First-principles data

TiRh2 (Cmmm, orthorhombic); HSE06 hybrid DFT; computed band-gap energy 0.00 eV
La2OSe2(1 0 0) surface (Cmc21, orthorhombic), 4.2 Å slab; HSE06 hybrid DFT; computed band-gap energy 3.61 eV
Sb2S3 (P21/c), sheet, 1 layer; HSE06+D3; computed band-gap energy 2.93 eV [expt.: bulk Sb2S3 (orthorhombic): band gap = 1.7 eV (0 K, approximate)]
Cu2GeS2Se (Imm2, orthorhombic); HSE06 hybrid DFT (remark: doubtful); computed band-gap energy 0.69 eV
ScAu2Si(1 1 0) surface (Cmcm, orthorhombic), 11.1 Å slab; HSE06 hybrid DFT; computed band-gap energy 0.00 eV
Ag6SbAsO8 (P23); HSE06 hybrid DFT (remark: doubtful); computed band-gap energy 0.78 eV
Ga5PSb4 (Imm2), (010) surface, 10.6 Å film; HSE06 hybrid DFT; computed band-gap energy 1.11 eV
Cd2HgS2Se (Cmc21), (100) surface, 18.9 Å film; vdW-DF3-opt2; computed band-gap energy 0.70 eV
RhNiCu2(11-20) surface (R-3m, rhombohedral), 7.7 Å slab; GGA-PBEsol; computed band-gap energy 0.00 eV
SrNiAl2 (Cmcm); HISS; computed band-gap energy 0.00 eV
Pb4SnTe5(1 0 0) surface (I4/mmm, tetragonal), 6.8 Å slab; r2SCAN meta-GGA; computed band-gap energy 0.00 eV [expt.: Pb0.8Sn0.2Te (alloy, Fm-3m): band gap = 0.21 eV (300 K, p-type, electrolyte contact, near-surface region, capacitance-voltage extrapolation)]
Pt3Ni (R-3m), (11-20) surface, 4.1 Å film; GGA-PBEsol; computed band-gap energy 0.00 eV
half-Heusler MgPdSb (F-43m); r2SCAN meta-GGA; computed band-gap energy 0.00 eV
RhPdNiAl (F-43m, cubic); HSE06 hybrid DFT; computed band-gap energy 0.00 eV
dicobalt germanide, slab cut parallel to the (100) plane, around 7 angstroms thick, outermost cobalt swapped out for nickel; r2SCAN meta-GGA; computed band-gap energy 0.00 eV
AuAgIn(1 1 0) surface (I4mm, tetragonal), 6.7 Å slab; HISS; computed band-gap energy 0.00 eV